First-principles data

monoclinic HfO2 in P21/c, Al on Hf's site next to Lu on Hf's site
functional: r²SCAN
binding energy for Al(Hf) (q = -1) + Lu(Hf) (q = -1) → (Al(Hf)–Lu(Hf)) (q = -2) (isolated defects minus complex): 0.00 eV

monoclinic zirconium dioxide in P2₁/c, H–Mg complex (Hᵢ–Mg(Zr))
functional: PBE0
remark: the host may rearrange around Mg_Zr–H_i(+1)
binding energy for Mg(Zr) (q = 0) + Hᵢ (q = +1) → (Mg(Zr)–Hᵢ) (q = +1) (isolated defects minus complex): 0.43 eV

rhombohedral perovskite LAO, N–Hf complex (N(O)–Hf(Al))
functional: PBE0
remark: Hf_Al–N_O(+4) has rearranged away from the named sites; Hf_Al–N_O(+4) may not be converged
binding energy for Hf(Al) (q = +1) + N(O) (q = +3) → (Hf(Al)–N(O)) (q = +4) (isolated defects minus complex): -0.63 eV

α-quartz silica, H–Hf complex (Hᵢ–Hf(Si))
functional: HSE
binding energy for EF at the VBM (isolated defects minus complex): 0.27 eV
binding energy for EF at midgap (isolated defects minus complex): 0.27 eV
binding energy for EF at the CBM (isolated defects minus complex): 0.78 eV
binding energy for neutral pair from neutral constituents (isolated defects minus complex): 0.14 eV

ZB gallium arsenide, O–Be complex (O(As)–Be(Ga))
functional: HSE
binding energy for Be(Ga) (q = -1) + O(As) (q = +1) → (Be(Ga)–O(As)) (q = 0) (isolated defects minus complex): 0.61 eV

ordered Hf₀.₅Zr₀.₅O₂ in Pc, Si–Al complex (Si(Hf)–Al(Zr)), ordered alloy phase
functional: PBE0
remark: the host may rearrange around Al_Zr–Si_Hf(+2); the host may rearrange around Al_Zr(+1)
binding energy for Al(Zr) (q = +1) + Si(Hf) (q = +1) → (Al(Zr)–Si(Hf)) (q = +2) (isolated defects minus complex): 0.78 eV

corundum (aluminum oxide), vacancy–Ca complex (V(Al)–Ca(Al))
functional: PBE0
remark: Ca_Al–v_Al(0) can rearrange into a lower defect; Ca_Al–v_Al can rearrange into a lower defect; the host may rearrange around v_Al(+1); v_Al can rearrange into a lower defect
binding energy for Ca(Al) (q = -1) + V(Al) (q = +1) → (Ca(Al)–V(Al)) (q = 0) (isolated defects minus complex): 1.53 eV

zinc-blende gallium phosphide, Te–Si complex (Te(P)–Si(Ga))
functional: HSE
binding energy for EF at the VBM (isolated defects minus complex): -0.55 eV
binding energy for EF at midgap (isolated defects minus complex): -0.55 eV
binding energy for EF at the CBM (isolated defects minus complex): 0.97 eV
binding energy for neutral pair from neutral constituents (isolated defects minus complex): 0.97 eV

zinc-blende Si₀.₅Ge₀.₅ in F4̄3m, O–vacancy complex (Oᵢ–V(Ge)), ordered alloy phase
functional: r²SCAN
remark: the host may rearrange around v_Ge–O_i(-1); v_Ge–O_i can rearrange into a lower defect; v_Ge(-1) can rearrange into a lower defect
binding energy for V(Ge) (q = -1) + Oᵢ (q = 0) → (V(Ge)–Oᵢ) (q = -1) (isolated defects minus complex): 2.44 eV

bixbyite indium(III) oxide in Ia3̄, Ti–C complex (Ti(In)–C(O))
functional: HSE
binding energy for C(O) (q = +2) + Ti(In) (q = +1) + e⁻ → (C(O)–Ti(In)) (q = +2) (isolated defects minus complex): 0.43 eV
binding energy for C(O) (q = +2) + Ti(In) (q = +1) + 2 e⁻ → (C(O)–Ti(In)) (q = +1) (isolated defects minus complex): 0.62 eV

hafnium silicate in I4₁/amd, N–B complex (N(O)–B(Si))
functional: HSE
remark: B_Si–N_O(+4) has rearranged away from the named sites
binding energy for B(Si) (q = 0) + N(O) (q = +4) → (B(Si)–N(O)) (q = +4) (isolated defects minus complex): 4.50 eV

diamond cubic Si in Fd-3m, B on Si's site next to B on Si's site
functional: HSE
binding energy for EF at the VBM (isolated defects minus complex): -0.51 eV
binding energy for EF at midgap (isolated defects minus complex): -1.06 eV
binding energy for EF at the CBM (isolated defects minus complex): -1.06 eV
binding energy for neutral pair from neutral constituents (isolated defects minus complex): -0.51 eV